Computed values

- body-centered cubic Nb(110) contact to B1 MgO(100), fit 2: r2SCAN+rVV10 with HSE06 band edges (remark: this method failed a lab check: a barrier's change between two metals on one substrate) electron barrier 2.60 eV, hole barrier 4.09 eV
- P42/mnm CrO2(100) on P3121 Te(10-10): r2SCAN+rVV10 with HSE06 band edges (remark: this method failed a lab check: a barrier's change between two metals on one substrate) electron barrier 0.642 eV, hole barrier -0.230 eV